Compound; Case; Theory; Remark; Result
isolated Zr adatom on an unsupported 1T-ZrS2 monolayer; -; HSE06; such sites, shapes and spins missed their lab check; "M_tot (spin only, q = +1) 3 Bohr magnetons; M_tot (spin only, q = -1) 1 Bohr magnetons; M_tot (spin only, q = -2) 0.0 Bohr magnetons"
silicon vacancy close to the Si(110)/SiO2 interface; d = 6.7 Å into Si from interface 1, 4 bonded Si neighbours; HSE06; one site in one model; "net spin moment, q = +1 1 Bohr magnetons; minimum Si–Si distance across the vacancy (q = +1) 2.86 Å; largest atomic Hirshfeld spin population, on Si, charge state +1 0.43 Bohr magnetons"
single B atom adsorbed on a suspended 2H-WS2 monolayer; -; HSE06; "the same atoms are lower as another defect; such sites, shapes and spins missed their lab check"; "M_tot (spin only, q = -1) 0.0 Bohr magnetons; shortest B–S bond length, charge state -1 1.82 Å; net atomic charge of B from Bader analysis, charge state -1 1.11 e"
oxygen vacancy with 2 incorporated fluorine atoms near the interface of amorphous Al2O3 on amorphous InGaZnO4; 1.2 Å into the a-Al2O3 from interface 1; HSE06; one site in one model; net spin moment, q = 0 0.00 Bohr magnetons
a C dangling bond (backed by three Si, a C adatom over a second-layer C) with N in place of the C near the interface of SiO2 on the polar faces of 4H-SiC; 0.4 Å into the amorphous SiO2 from interface 1, the Si face, (0001), of 4H-SiC against SiO2; HSE06; one site in one model; "net spin moment, q = +2 0.00 Bohr magnetons; d_min of the N atom (bond to C, q = +2) 1.618 Å; IAO charge on the nitrogen atom (q = +2) -0.62 e"
single Cu atom inserted into the a-Si:H network at 10 at.% H; total cell charge 0, mean over cells of the lowest-energy site; r2SCAN; "a learned potential made the glass; charge or spin leaves the guest in some cells"; total magnetization 1 Bohr magnetons
F_ad on free-standing ML h-BN; -; HSE06; such sites, shapes and spins missed their lab check; "M_tot (spin only, q = -1) 0.0 Bohr magnetons; shortest F–B bond length, charge state -1 1.44 Å; net atomic charge of F from Bader analysis, charge state -1 -0.88 e"
vacancy of Se beside a vacancy of Se across the layer in free-standing monolayer 2H-MoSe2; -; HSE06; such sites, shapes and spins missed their lab check; "M_tot (spin only, q = 0) 0.0 Bohr magnetons; M_tot (spin only, q = -1) 1 Bohr magnetons"
interstitial hydrogen near the interface between amorphous HfO2 and monolayer MoS2; on the a-HfO2 side, 5.9 Å from interface 2, bonds: 1 O at charge +1, 2 Hf at charge -1; HSE06+D3(BJ); one site in one model; "net spin moment, q = +1 0.00 Bohr magnetons; d_min of the H atom (bond to O, q = +1) 0.980 Å; IAO charge on the hydrogen atom (q = +1) 0.38 e"
oxygen vacancy near the a-HfO2/a-InGaZnO4 interface; at a depth of 6.5 Å in amorphous InGaZnO4 from interface 2, with 1 Ga, 1 In and 1 Zn nearest neighbors; HSE06; one site in one model; "net spin moment, q = +1 1 Bohr magnetons; minimum Ga-Zn distance across the vacancy (q = +1) 3.58 Å; largest atomic Hirshfeld spin population, on Ga, charge state +1 0.46 Bohr magnetons"
O vacancy with added H near the interface of orthorhombic Hf0.5Zr0.5O2(100) on amorphous SiO2; orthorhombic Hf0.5Zr0.5O2 side, distance to interface 1 = 0.3 Å; HSE06; one site in one model; "net spin moment, q = +1 0.00 Bohr magnetons; d_min of the H atom (bond to Hf, q = +1) 1.983 Å; IAO charge on the hydrogen atom (q = +1) -0.33 e"
interstitial O near the interface of amorphous Al2O3 on amorphous InGaZn4O7; 5.4 Å into the amorphous Al2O3 from interface 2, bonded to 1 O at charge +2, bonded to 4 Al at charge -2; HSE06; "one site in one model; its depth differs with its charge"; "net spin moment, q = -1 1 Bohr magnetons; d_min of the O atom (bond to Al, q = -1) 1.874 Å; IAO charge on the oxygen atom (q = -1) -0.62 e; largest atomic Hirshfeld spin population, on O, charge state -1 0.54 Bohr magnetons"
near-interface V_O at the 4H-SiC(0001)/Al2O3 interface; depth 4.8 Å in a-Al2O3 from interface 1 with the Si face (0001) of 4H-SiC, site with 4 Al neighbours; HSE06; one site in one model; "net spin moment, q = 0 0.00 Bohr magnetons; minimum Al–Al distance across the vacancy (q = 0) 2.55 Å"
C on As's site in free-standing monolayer arsenene (buckled honeycomb); -; HSE06; such sites, shapes and spins missed their lab check; "M_tot (spin only, q = +1) 0.0 Bohr magnetons; shortest C–As bond length, charge state +1 1.94 Å; net atomic charge of C from Bader analysis, charge state +1 -1.02 e; M_tot (spin only, q = 0) 1 Bohr magnetons; shortest C–As bond length, charge state 0 1.97 Å; net atomic charge of C from Bader analysis, charge state 0 -1.05 e"
an adatom of Sb on free-standing monolayer 2H-MoTe2; -; HSE06; such sites, shapes and spins missed their lab check; "M_tot (spin only, q = +1) 2 Bohr magnetons; shortest Sb–Te bond length, charge state +1 2.78 Å; height of the Sb atom above the outermost atomic plane (q = +1) 2.61 Å; net atomic charge of Sb from Bader analysis, charge state +1 0.35 e; shortest Sb–Te bond length, charge state 0 2.71 Å; height of the Sb atom above the outermost atomic plane (q = 0) 2.59 Å"
oxygen vacancy near the a-HfO2/a-InGa3Zn2O8 interface; 4.4 Å from interface 1 in a-HfO2, coordinated by 3 Hf; HSE06; "one site in one model; the defect moves or rebonds away from this site"; "net spin moment, q = +2 0.00 Bohr magnetons; minimum Hf–Hf distance across the vacancy (q = +2) 3.12 Å"
oxygen vacancy near the interface of (0001)-oriented GaN with Al2O3; depth 2.7 Å in a-Al2O3 from interface 1 with the Ga face (0001) of GaN, site with 3 Al neighbours; HSE06; one site in one model; "net spin moment, q = +2 0.00 Bohr magnetons; minimum Al–Al distance across the vacancy (q = +2) 3.00 Å"
Ti_i (intralayer) in free-standing monolayer 2H-MoS2; -; HSE06; "the same atoms are lower as another defect; such sites, shapes and spins missed their lab check"; "M_tot (spin only, q = -1) 1 Bohr magnetons; shortest Ti–S bond length, charge state -1 2.27 Å; net atomic charge of Ti from Bader analysis, charge state -1 1.50 e; M_tot (spin only, q = -2) 0.0 Bohr magnetons; shortest Ti–Mo bond length, charge state -2 2.20 Å; net atomic charge of Ti from Bader analysis, charge state -2 1.42 e"
near-interfacial V_O defect with one N atom added, a-Al2O3 on a-InGa3Zn2O8; 2.6 Å into the a-InGa3Zn2O8 from interface 1; HSE06; one site in one model; "net spin moment, q = +2 1 Bohr magnetons; d_min of the N atom (bond to O, q = +2) 1.337 Å; IAO charge on the nitrogen atom (q = +2) -0.41 e; largest atomic Hirshfeld spin population, on N, charge state +2 0.61 Bohr magnetons"
one phosphorus atom on defect-free free-standing single-layer hexagonal BN; saddle-point configuration for penetration; RPBE-D3(0) on r2SCAN+rVV10 geometries; "bonds of the sheet break open; the guest pulls one of the sheet's atoms from its place"; total spin moment Ms 1 Bohr magnetons
V_Si near the interface of Si0.5Ge0.5 grown pseudomorphically on Si(001); depth 0.7 Å in Si (interface 1), 1 Ge + 3 Si coordination; HSE06; one site in one model; "net spin moment, q = +2 0.00 Bohr magnetons; minimum Si-Ge distance across the vacancy (q = +2) 3.56 Å"
an O vacancy with 2 N in place of 2 O beside it near the interface of amorphous SiO2 on amorphous InGaZnO4; 1.2 Å into the amorphous InGaZnO4 from interface 2; HSE06; one site in one model; "net spin moment, q = +1 1 Bohr magnetons; largest atomic Hirshfeld spin population, on N, charge state +1 0.83 Bohr magnetons"
substitutional zinc (Zn_Hf) near the interface in an amorphous HfO2-on-InGaZn4O7 stack, both layers amorphous; 1.0 Å from interface 1 in a-HfO2, coordinated by 5 O; HSE06; one site in one model; "net spin moment, q = -1 1 Bohr magnetons; d_min of the Zn atom (bond to O, q = -1) 1.934 Å; IAO charge on the zinc atom (q = -1) 1.50 e; largest atomic Hirshfeld spin population, on O, charge state -1 0.50 Bohr magnetons"
N DB with three Ga back bonds near the SiO2/Al0.25Ga0.75N interfaces on the polar faces; interface 2 (SiO2 on N-polar Al0.25Ga0.75N(000-1)), 1.1 Å into the Al0.25Ga0.75N; HSE06; one site in one model; "net spin moment, q = -1 0.00 Bohr magnetons; d_min of the N atom (bond to Ga, q = -1) 1.838 Å; IAO charge on the nitrogen atom (q = -1) -0.92 e"